Calculated properties

Ti2PI (P-6m2, #187)
functional: PET-OMat-S (machine-learned potential)
G_VRH: 59.83 GPa
aggregate Young's modulus Y (VRH): 145.7 GPa
stiffness matrix element C11: 156.7 GPa
stiffness matrix element C12: 54.54 GPa
stiffness matrix element C13: 45.71 GPa
stiffness matrix element C33: 169.5 GPa

ordered CdTe0.5Se0.5 (P4/nmm, #129), 2 + 2 superlattice
functional: PBEsol
remark: doubtful
average DOS within approximately ±0.4 eV of the Fermi level: 0.295 states/eV per atom

ordered Cd0.5Zn0.5Se0.5S0.5 (Pmm2, #25), 1 + 1 superlattice
functional: PBE
mean atomic volume: 24.7 Å³/atom

A15 Mo3Al (Pm-3n)
functional: PET-MAD-S 1.6 (machine-learned potential)
E_f: -0.25 eV per atom